Calculated properties

Crystal, Symmetry, System, Functional, Remark, Result
CrIr5, -, "slab model of the (10-10) surface, ~12 Å thick ({11-20} of the parent hexagonal lattice), outermost Ir replaced by Co", PBEsol, doubtful, net magnetization 0.35 Bohr magnetons per atom
YScCSe, #164, "substitutional Si impurity at the C site (Si_C) (next to 6 Sc), 1/8 substitution", r2SCAN, -, length of lattice vector a 3.695 Å; unit-cell edge length c 12.84 Å; average distance from the dopant site to its 6 nearest neighbors 2.604 Å; ΔV/V (per-atom volumes) 3.233 %
LaZnAl, #44, "neutral Zn on the La site (Zn_La) (site 1 of 2), simulation box of 24 atoms", r2SCAN, "doubtful: the average over energy may be far from the value at the Fermi level itself, and can even change the other way", electronic density of states near the Fermi level (within about 0.4 eV) 0.464 states/eV per atom
CoNiCu3, Imm2, -, PBEsol, -, electronic density of states near the Fermi level (within about 0.4 eV) 0.774 states/eV per atom; spin polarization near E_F -53.98 %; largest on-site spin moment 1.597 Bohr magnetons; energy relative to the composition-weighted average of Co2Cu3 and Ni2Cu3 in their Immm forms 5.951 meV atom⁻¹
VIr6Rh, P4/mmm, "W substituting for V, 1 in 4", r2SCAN+SOC, -, electronic density of states near the Fermi level (within about 0.4 eV) 0.874 states/eV per atom
GaSe, #187, "substitutional Ir impurity at the Ga site (Ir_Ga) (site 1 of 2), 1/16 substitution", PBEsol, -, largest on-site spin moment 0.023 Bohr magnetons
W2SSeTe2, #156, "neutral Se monovacancy (V_Se), simulation box of 24 atoms", r2SCAN+rVV10, -, average displacement of first-nearest-neighbor atoms away from the defect site -0.046 Å; largest displacement magnitude among host-lattice atoms 0.052 Å
MgAg2TiS4, #82, -, r2SCAN, -, cell volume per atom 22.6 A^3/atom
Sb4SeTe5, #44, -, HSE06, doubtful: it includes the strain energy of another functional's geometry, formation enthalpy 0.07 eV/atom
FeB-type TiSi, Pnma, -, PBEsol, -, electronic density of states near the Fermi level (within about 0.4 eV) 0.400 states/eV per atom
YbBi2O4Cl, #123, "neutral Yb monovacancy (V_Yb), simulation box of 32 atoms", PBEsol, -, electronic density of states near the Fermi level (within about 0.4 eV) 0.657 states/eV per atom
Sr3Ni3Ga4, #160, -, SCAN+rVV10, "doubtful: the average over energy may be far from the value at the Fermi level itself, and can even change the other way", electronic density of states near the Fermi level (within about 0.4 eV) 0.464 states/eV per atom
Sc2GaAl3N6, #156, "substitutional S impurity at the N site (S_N) (site 5 of 6), 1/24 substitution", PET-OMAD-S+D3(BJ) (machine-learned potential), -, substitutional energy 2.26 eV
Si8Ge5Sn3, #1, "neutral Ge monovacancy (V_Ge) (site 2 of 5), relative to the pure elements, supercell of 32 atoms", LDA, doubtful: it includes the strain energy of another functional's geometry, energy of formation 2.95 eV
Ca2AuCu3Ge4, #115, "neutral Au on the Ge site (Au_Ge) (site 1 of 3), relative to the pure elements, supercell of 30 atoms", r2SCAN+SOC, doubtful: it includes the strain energy of another functional's geometry, energy of formation -0.09 eV
CaPd4Ga6, #187, "substitutional Al impurity at the Ga site (Al_Ga) (11-fold site), 16.7% Al doping", HSE06, -, electronic density of states near the Fermi level (within about 0.4 eV) 0.297 states/eV per atom